First-principles data

LAK on r2SCAN geometries run on a-In-Ga-O (cation ratio In:Ga = 2:1), metal with a share of the trapped electrons at an O vacancy (charge 0) (remark: such values missed their lab check; a learned potential made the glass; some sites may ionize in a larger cell; some sites aren't minima in HSE06; some sites include a lasting rearrangement of the glass) finished: size of the quadrupole coupling C_Q of ⁷¹Ga (mean over 16 sites where that is Ga) = 17.2 MHz, size of the quadrupole coupling C_Q of ⁷¹Ga (lowest of 16 sites where that is Ga) = 10.1 MHz, size of the quadrupole coupling C_Q of ⁷¹Ga (highest of 16 sites where that is Ga) = 30.7 MHz, scatter (1σ) of the size of the quadrupole coupling C_Q of ⁷¹Ga (over 16 sites where that is Ga) = 5.8 MHz, size of the quadrupole coupling C_Q of ⁷¹Ga (mean over the 12 sites where it's bonded to 3 O) = 16.4 MHz, size of the quadrupole coupling C_Q of ⁷¹Ga (mean over the 4 sites where it's bonded to 4 O) = 19.5 MHz
r2SCAN run on a-Ga-Zn-O (cation ratio Ga:Zn = 1:5), 78 O atoms, pristine structure from quench run 3 (remark: not checked against measurements; a learned potential made the glass) finished: standard deviation over atoms of the initial-state O 1s shift = 0.37 eV, lowest initial-state O 1s binding-energy shift (relative to their mean) = -0.86 eV, highest initial-state O 1s binding-energy shift (relative to their mean) = 0.77 eV
ωB97M-V//ωB97X-D3(BJ) run on the gas-phase dissociation Pt(vtms)(CO)2 → Pt(CO)2 + SiMe3(vinyl), vtms: vinyltrimethylsilane (remark: not checked against measurements) finished: bond dissociation energy at 0 K = 1.30 eV
PBEsol run on amorphous SiO2 with 4.1 OH per nm², band of the Si-O stretch of OH bonded to Si (mixed with the bend of OH bonded to Si; the higher in wavenumber of 2 such; one mode per cell) at the reacting site before the step O-H* + O-Ru(C5H5)* → (O)2Ru* + CpH (earlier: RuCp2 binds at O-H and loses Cp as CpH), 1.5 nm² cell (remark: not checked against measurements; one small patch, and a learned potential made the glass) finished: infrared intensity (per cell, field normal to the surface) = 15 km/mol
r2SCAN molecular dynamics run on rearranged form of amorphous HfO2 with F, recoil ejection of HfF from the surface, kick along the outward normal to the group HfF as a whole, which has 2 Hf-O and 3 Hf-F bonds to the surface and whose Hf lies 1.90 Å below the highest atom, 1.19 nm² cell at 0 K, one trajectory after a recoil of 17.19 eV, the departing fragment being the kicked atoms with any ligands that hung on them, less any that have broken away (remark: a learned potential made the glass) finished: force pulling the departing fragment back (at 14.19 fs) = 5.96 eV/Å, force pulling the departing fragment back (at 26.34 fs) = 8.30 eV/Å, force pulling the departing fragment back (at 42.59 fs) = 8.88 eV/Å, force pulling the departing fragment back (at 65.9 fs) = 4.51 eV/Å, force pulling the departing fragment back (at 94.03 fs) = 2.34 eV/Å, force pulling the departing fragment back (at 129.9 fs) = 1.78 eV/Å
PBEsol with a finer k-mesh on r2SCAN+rVV10 geometries run on shorted HfO2-based FeCAP (Pca21 phase, (001) orientation) with NiSi2(001) electrodes terminated by nickel, 8 cation layers thick, fluorite-type NiSi2 strained to match the film, abrupt interfaces, single domain, polarization relative to cubic fluorite (remark: the same calculation in r2SCAN+rVV10 missed its lab check; the electrode is strained by up to 6.7%; includes any change in the interface's bonding) finished: change in the electron barrier on polarization switching (pointing away from the electrode minus toward it) = -0.47 eV
r2SCAN ΔSCF on r2SCAN+rVV10 geometries run on hydroxylated monoclinic ZrO2(-111), with 4.5 bridging OH per nm², Cl atom (in BCl2; bonded to B, and to Zr of the surface; one of 2 alike) of the adsorbed product of the step O-H* + BCl3 → O-BCl2* + HCl, coverage 0.75 per nm² (remark: not checked against measurements; the product may have lower forms) finished: core-level Cl 2p3/2 binding-energy shift (relative to Cl bonded to B in gaseous BCl3) = -3.23 eV, initial-state part of the Cl 2p3/2 shift (relative to Cl bonded to B in gaseous BCl3) = -1.48 eV, final-state (screening) part of the Cl 2p3/2 shift (relative to Cl bonded to B in gaseous BCl3) = -1.75 eV
r2SCAN+rVV10 run on polar orthorhombic (Pca21) ZrO2 with Ti on 12.5% of the cation sites, (111) film at +2% biaxial strain, one quasi-random Zr28Ti4O64 cell, uniform polarization reversal through the tetragonal structure (remark: this method missed its lab check; the polar phase is strongly distorted; real films switch at far lower fields) finished: intrinsic coercive field from the path's steepest slope (forward) = 5.0 MV/cm, intrinsic coercive field from the path's steepest slope (backward) = 5.3 MV/cm
r2SCAN run on diamond-cubic Ge, P–vacancy pair (E center) (VGe–PGe), at the measured lattice, charge -3, C3v symmetry, local vibrational mode: the only one, 2-fold degenerate finished: harmonic wavenumber = 330 cm-1, harmonic wavenumber (64-site cell, one k-point) = 341 cm-1
r2SCAN run on a-In-Ga-O (cation ratio In:Ga = 3:1), In atom (bonded to 6 O; 3.61 Å from the defect) at interstitial H (charge -1; as H on metal; nearest metals In at 1.8 Å, In at 1.9 Å, Ga at 2.8 Å, In at 3.1 Å and In at 3.4 Å) (remark: not checked against measurements; a learned potential made the glass; usually not the lowest form at this charge; without the cell's charged background, about 0.2 eV higher per unit of positive charge; with the core hole its sign may differ) finished: initial-state In 1s binding-energy shift (relative to its element's mean in the defect-free film) = -0.01 eV, initial-state In 1s binding-energy shift (relative to the same atom without the defect) = -0.02 eV
PBEsol on HSE06 geometries run on 4H-SiC [#186], C-site S (SC), 4H polytype, charge +1, spin 1/2, on the hexagonal site of C, about Cs symmetry, nucleus: S with 4 Si at 2.18 to 2.31 Å, part of the defect, 2.31 Å from the atom with the most spin (remark: the isotropic part lacks core polarization) finished: isotropic ³³S hyperfine coupling a = 53.1 MHz, axial ³³S hyperfine coupling b (A∥ = a + 2b) = 1.30 MHz
r2SCAN run on a-Ga-Zn-O (cation ratio Ga:Zn = 1:2), O atom (bonded to 2 Ga and 1 Zn; 3.92 Å from the defect) at interstitial H (charge -1; as a hydroxyl; nearest metals Zn at 2.4 Å, Zn at 2.5 Å, Zn at 2.6 Å, Zn at 2.6 Å and Ga at 3.2 Å) (remark: such values missed their lab check; a learned potential made the glass; metals trap two of the electrons, and in HSE06 such forms are almost never as stable as charge +1; includes a lasting rearrangement of the glass) finished: quadrupole coupling C_Q of ¹⁷O = 5.71 MHz, field-gradient asymmetry η = 0.10